First-principles data

Crystal & Symmetry & System & Method & Remark & Result \\
\hline
orthorhombic CuLa$_2$Mg$_4$Pt(010) surface & Amm2, orthorhombic & 4.3 Å film & HSE06 & doubtful: it includes the strain energy of another functional's geometry & γ$_{surf}$ 0.92 J m-2 \\
monoclinic Pb$_4$SSe$_3$(001) surface & P2$_1$/m, monoclinic & 12.1 Å film & HSE06 & - & ionization potential (IP) 4.73 eV \\